Compound  Case  Functional  Remark  Binding energy (positive if bound) relative to interstitial F 7.0 Å into the amorphous InGaZnO$_4$, Fermi level at the CBM of amorphous InGaZnO$_4$ [eV]
N on O's site with added F near the interface of amorphous SiO2 on amorphous InGaZnO4 (model 2)  1.5 Å into the amorphous InGaZnO4 from interface 1  r2SCAN  one site in one model; not checked against measurements  0.49